First-principles data

PW91 run on cubic Ba2AgLiF6 [Fm-3m] finished: cell volume per atom = 15.5 Å3/atom
HSE06 run on orthorhombic AlGaAsSb [Pmm2], Al-site Ti (Ti(Al)), under -3% of biaxial strain in the (001) plane ({001} on the underlying tetragonal axes), 25% Ti finished: net μ_spin per cell = 1 μB, largest local spin magnetic moment μ_spin = 0.903 μB
HSE06 run on hexagonal lithium phosphide, Li-site Cd (Cd(Li)) (9-fold site), under +2% of biaxial strain in the (0001) plane, 1 in 54 finished: calculated width of the largest electronic gap close to EF = 0.687 eV, calculated energy gap between occupied and unoccupied states = 0.000 eV, largest local spin magnetic moment μ_spin = 0.075 μB
PBE+D3(BJ) run on 3R-MoSSe [R3m], 2D sheet, 5 layers (remark: doubtful) finished: electron work function = 5.92 eV
r2SCAN+D3(BJ) run on monoclinic Sn2TeSSe2 [P2/m] finished: calculated band gap = 0.00 eV
PBEsol run on rhombohedral cadmium silicon arsenide [R3m], neutral vacant Cd site (Va(Cd)), 28-atom cell, from the pure elements finished: E_f = 0.33 eV
r2SCAN run on cubic Ca3AsBr3 [Pm-3m] finished: cell volume per atom = 29.8 Å3/atom
rSCAN run on orthorhombic Zr3HfO8 [Amm2], neutral vacant O site (Va(O)) (site 1 of 6), 24-atom cell, from the pure elements (remark: doubtful: it includes the strain energy of another functional's geometry) finished: E_f = 6.63 eV
rev-vdW-DF2 run on trigonal Mo2W2Se3Te5 [P3m1], neutral vacant W site (Va(W)) (next to 6 Te), 36-atom cell (remark: doubtful) finished: net μ_spin per cell = 0.499 μB, largest local spin magnetic moment μ_spin = 0.042 μB
PBEsol run on GeO2 [Pa-3], neutral O interstitial, 24-atom cell, O-rich finished: E_f = 4.61 eV
PET-OMAD-S (machine-learned potential) run on YSc3B8 [P6/mmm], neutral Sc vacancy, 24-atom cell, from the pure elements finished: E_f = 5.54 eV
LDA run on Fe3Co2Ni [P4/mmm] finished: density of states within about 0.4 eV of the Fermi energy = 1.181 states/eV per atom, spin polarization around the Fermi energy = -63.37 %, largest local spin magnetic moment μ_spin = 2.620 μB